Simulation summary

formula, symmetry, system, theory, result
In2RbCsAs2O, "Cm, monoclinic", -, vdW-DF3-opt2, average electron effective mass 0.14 mₑ
Al4CuMo, "I4/mmm, tetragonal", "Cd substituting for Al, substitution level 1/16", HISS, DOS within ~0.4 eV of EF 0.124 states/eV per atom